Calculations on the reaction O-[C4H12NSi]* + HfI4 → O-HfI3* + [C4H12NSi]I at a full inhibitor layer of bis(dimethylamino)dimethylsilane (bound by SiMe2(NMe2)2 + H* → SiC4H12N* + C2H7N; 1.7 per nm²), less one molecule per cell, on amorphous HfO2 with 6.7 OH/nm² (supercell area 1.19 nm², p_gas = 10 Pa) with transition-state theory on optB88-vdW//r²SCAN+rVV10 (remark: not checked against measurements; one patch of a glass that a learned potential made; with estimated vibrations) yield a log10 of the rate constant of the reaction from the adsorbed state in s⁻¹ (250 °C) of -1.0.
With r²SCAN with spin–orbit coupling + Boltzmann transport with a constant mean free path, we obtain for barium [Cmcm, orthorhombic] (after r2SCAN structural relaxation, unit cell with a < c < b) (remark: the same calculation in r2SCAN missed its lab check; the structure isn't fully relaxed; the lattice has imaginary phonons at 295 K in one or more functionals) an apparent carrier density from the size of the mean Hall coefficient at 295 K of 0.522 ×10²² cm⁻³ and a Hall mobility at 295 K per nm of mean free path of 3.56 cm²/(V s).
With DFT-r2SCAN, we obtain for an O atom (bonded to 2 In, 1 Ga and 1 Zn; 2.71 Å from the defect) at interstitial H (charge -1; as H on metal; nearest metals Zn at 1.6 Å, Zn at 1.9 Å, In at 2.5 Å, Zn at 2.7 Å and In at 2.8 Å) in amorphous InGaZnO4 quenched at 3 K/ps (remark: not checked against measurements; a learned potential made the glass; usually not the lowest form at this charge; includes a lasting rearrangement of the glass; without the cell's charged background, about 0.2 eV higher per unit of positive charge; with the core hole its sign may differ) an initial-state O 1s binding-energy shift (relative to its element's mean in the defect-free film) of 0.10 eV and an initial-state O 1s binding-energy shift (relative to the same atom without the defect) of 0.04 eV.
Calculations on the reaction CHCHC* → CHC* + CH* on Co(0001) with optB88-vdW//rev-vdW-DF2 (remark: the same calculation in rev-vdW-DF2 missed its lab check; the barrier may be too low, as DFT didn't follow the whole path) yield an activation barrier from the adsorbed reactant of 0.88 eV.
With ωB97M-V//ωB97X-D3(BJ), we obtain for Rh(OH)⁻ formation by gas-phase elimination of atomic F from RhF(OH)⁻ (remark: not checked against measurements; a ground state's spin is unsure; spin-contaminated) a dissociation energy at 0 K of 5.58 eV.
With DD-RSH-CAM, we obtain for a carbon-on-sulfur substitution (CS) in hexagonal cadmium sulfide a distance from the C atom to its nearest neighbour, S (charge +3) of 1.58 Å, a displacement of the C atom from the lattice site (charge +3) of 1.43 Å, a distance from the C atom to its nearest neighbour, S (charge +2) of 1.67 Å, a displacement of the C atom from the lattice site (charge +2) of 2.41 Å, a distance from the C atom to its nearest neighbour, Cd (charge 0) of 2.28 Å and a displacement of the C atom from the lattice site (charge 0) of 0.06 Å.
Calculations on an O atom (bonded to C, and to Si of the surface) of intact adsorbed CF3COOH on p(2×2) asymmetric-dimer reconstruction of clean Si(100) (adsorption density 0.85 nm⁻²) with PBEsol ΔSCF on r²SCAN+rVV10 geometries (remark: not checked against measurements; at best metastable, as a reacted form is lower) yield a core-level O 1s binding-energy shift (relative to O bonded to C in gaseous CF3COOH) of -2.86 eV.
With r²SCAN+rVV10, we obtain for Si,C-codoped wurtzite Al0.67Sc0.33N with 4.17% of the cation sites occupied by Si and 4.17% of the anion sites by C (zero pressure, one Al30Sc16Si2C2N46 SQS) a mean Born effective charge of Al (perpendicular to c) of 2.63 e, a mean Born effective charge of Al (along c) of 2.74 e, a mean Born effective charge of Sc (perpendicular to c) of 3.02 e, a mean Born effective charge of Sc (along c) of 3.34 e, a mean Born effective charge of Si (perpendicular to c) of 3.21 e and a mean Born effective charge of Si (along c) of 3.16 e.
With transition-state theory on optB88-vdW//r²SCAN+rVV10, we obtain for the reaction O-H* + Hf(NMe2)4 → O-Hf(NMe2)3* + HNMe2 (Hf(NMe2)4 = tetrakis(dimethylamido)hafnium) at a full inhibitor layer of HCOOH (bound by HCOOH + OH* → CHO2* + H2O; 4.1 per nm²), less one molecule per cell, on amorphous SiO2 with 4.1 OH/nm² (supercell area 1.45 nm², p_gas = 10 Pa) (remark: not checked against measurements; one patch of a glass that a learned potential made; the slab has a lower form; with estimated vibrations) a Arrhenius activation energy of desorption of the gaseous product (250 °C) of 0.41 eV and a log10 of the rate constant of desorption of the gaseous product in s⁻¹ (250 °C) of 12.9.
Calculations on the reaction Ru(Me-amd)(CO)* → Ru(Me-amd)* + CO* on Ru(10-15) (Me-amd: N,N'-dimethylacetamidinate) with rev-vdW-DF2 (remark: this method puts whole depositions too far uphill) yield a reaction energy (each species adsorbed separately) of -0.17 eV.
With DD-r²SCAN, we obtain for a ruthenium-on-aluminum substitution (RuAl) in alpha-alumina (M_tot = 1 μ_B at q = -4, M_tot = 0 μ_B at q = -5) (remark: one charge is never the lowest (negative U); an unsure charge correction; such values missed their lab check) a vertical photoionization energy (electron release from charge -5) of 2.73 eV and a vertical emission energy if radiative (hole capture at charge -5) of 7.42 eV.
Calculations on the Ta(CH3O)_ads → Ta_ads + CH3O_ads step on the Al-terminated Al3Ta(110) surface with harmonic transition-state theory on r²SCAN+rVV10//rev-vdW-DF2 (remark: the same calculation in rev-vdW-DF2 missed its lab check on barriers) yield a log10 of the forward rate constant in s⁻¹ (200 °C) of -1.4, a log10 of the forward rate constant in s⁻¹ (300 °C) of 0.9, a log10 of the forward rate constant in s⁻¹ (400 °C) of 2.5 and a log10 of the backward rate constant in s⁻¹ (300 °C, per site at unit coverages) of 8.6.
With optB88-vdW//r²SCAN+rVV10, we obtain for bis(ethylbenzene)molybdenum adsorbed on a full inhibitor layer of butylphosphonic acid (bound by BuPO3H2 → PC4H10O3* + ½ H2; 5.9 per nm²) on clean Mo(110) surface (1.54 nm² surface unit cell) (remark: not checked against measurements) a molecular adsorption energy (negative if bound) of -0.70 eV.
Calculations on the gas-phase reaction B(OEt)3 + H2S → B(OEt)2(SH) + EtOH with ωB97M-V//PBE0-D3(BJ) (remark: not checked against measurements) yield a reaction enthalpy at 298 K of 71.8 kJ/mol, a Gibbs energy of reaction at 298 K and 1 bar of 62 kJ/mol, a Gibbs energy of reaction at 500 K and 1 bar of 55 kJ/mol and a Gibbs energy of reaction at 700 K and 1 bar of 47 kJ/mol.
Calculations on the gas-phase dissociative ionization e⁻ + AlCpH2 → AlCpH + H⁺ + 2 e⁻ with ωB97M-V//ωB97X-D3(BJ) (remark: not checked against measurements) yield a thermochemical threshold energy at 0 K of 16.85 eV.
Calculations on the third intermediate in the aqueous cleavage of the Si-N bond of Si(NH2)3-NHSiH3 (a cluster model of silicon nitride) by HF with H3PO4 (3 further explicit waters, etchant at 1 mol/L, its parts already together, associative path; at this point: adduct) with B3LYP-D4/C-PCM yield a Si-N distance (bond to the leaving group) of 1.769 Å.
Calculations on the gas-phase dissociation InMeF(dmp) → InMeF + dmp (dmp: 3-dimethylaminopropyl) with ωB97M-V//ωB97X-D3(BJ) (remark: not checked against measurements) yield a bond dissociation energy at 0 K of 3.38 eV.
With LC-ωPBE-D3(BJ)/SMD//B3LYP-D4, we obtain for the Si-N cleavage reaction in the SiN_x wet etch by aqueous HF (model cluster Si(OH)3-NHSiF3) (microsolvated by 3 extra waters, 1 mol/L etchant, associative route) (remark: this method missed its lab check) a Gibbs energy of the reactant complex relative to the separated reactants (25 °C) of 18.3 kJ/mol, a Gibbs energy of the first transition state relative to the separated reactants (Si-F forms and 2 H transfers, 25 °C) of 59.4 kJ/mol, a Gibbs energy of the first intermediate relative to the separated reactants (adduct, 25 °C) of 21.8 kJ/mol, a Gibbs energy of the second transition state relative to the separated reactants (H transfer, 25 °C) of 44.5 kJ/mol, a Gibbs energy of the second intermediate relative to the separated reactants (adduct, 25 °C) of 15.5 kJ/mol and a Gibbs energy of the product complex relative to the separated reactants (25 °C) of -22.8 kJ/mol.
With RPBE//rev-vdW-DF2, we obtain for the elementary step *SiCl2N(C(CH3)(NCH(CH3)2))(CH(CH3)2) → *SiCl2 + *iPr-amd on the Si termination of NiSi2(111) (iPr-amd: N,N'-diisopropylacetamidinate) (remark: not checked against measurements) a reaction energy (each species adsorbed separately) of -0.33 eV.
Calculations on the gas-phase dissociative electron attachment e⁻ + GeH3Et → GeH2Et⁻ + H with CCSD(T)//ωB97X-D3(BJ) (remark: not checked against measurements) yield a thermochemical threshold energy at 0 K of 2.14 eV.
With r²SCAN+rVV10, we obtain for 180° domain wall on (010) in ferroelectric orthorhombic Pca2_1 Hf0.5Zr0.5O2 with Si substituted for Hf at the wall (Pbca-like wall with tetragonal mode reversed and polar layers in registry, layered cation order along c, q = 0, defect at (0, 0, 0) in the nonpolar parent cell, one defect per 53 Å² of wall, wall motion with O passing through the cation plane) (remark: not checked against measurements) a barrier for the wall to step through the defect (easier direction) of 0.388 eV, a barrier for the wall to step through the defect (harder direction) of 0.817 eV, a highest overall climb for the wall to pass the defect (easier direction) of 1.145 eV, a highest overall climb for the wall to pass the defect (harder direction) of 1.157 eV and a barrier for the same area of wall without the defect of 0.743 eV.
With DFT-PBEsol, we obtain for randomly located aluminum vacancy defects (V_Al) in Al3Ni2 [P-3m1, trigonal] (concentration 5% on the aluminum sublattice, 3.0 per 100 sites overall) a typical distance from Ni to the nearest Ni of 2.67 Å, a typical distance from Ni to the nearest Al of 2.40 Å and a typical distance from Al to the nearest Al of 2.71 Å.
With CCSD(T)//ωB97X-D3(BJ), we obtain for the gas-phase ligand exchange In(CH3)3 + SiH3N(CH3)2 → In(N(CH3)2)(CH3)2 + SiH3CH3 (remark: not checked against measurements) a reaction enthalpy at 298 K of -1.2 kJ/mol.
Calculations on the reaction Mg-O + H2O → Mg-OH + H-O of one molecule with one Mg-O bond in amorphous MgSiO3 network (at one 3.04 Å bond picked as typical, with the attacked Mg bonded to 5 O, and the leaving O to 2 Si at angles of 77° and 149° to the bond) with PBE0-D3(BJ) on r²SCAN+rVV10 geometries (remark: barely checked against measurements; a learned potential made the glass; other bonds change too; probably about 0.2 eV too low, to judge by coupled cluster on molecules; the search is unsure in glasses with a metal; includes the molecule's move from another atom, where it may react more easily; the attacked bond doesn't fully break) yield an activation barrier (from the molecule's lowest state beside the bond) of 1.91 eV.